| Compound | Space group | System | Functional | Remark | γ_surf [J/m^2] |
|---|---|---|---|---|---|
| CaPd4Sn2 | I4/mcm, #140 | (101) surface plane, 5.8-Å-thick slab | PET-OMat-S (machine-learned potential) | - | 0.88 |
| Pb2SnSTe2 | P-3m1 | (11-20) surface, 6.6 Å film | SevenNet-l3i5 (machine-learned potential) | - | 0.39 |
| CsLiSeO4 | F-43m | (110) surface, 14.4 Å film | LDA | doubtful: it includes the strain energy of another functional's geometry | 0.34 |
| RbScGeBr6 | P312, #149 | (11-20) surface plane, 7.0-Å-thick slab | PBEsol | - | 0.12 |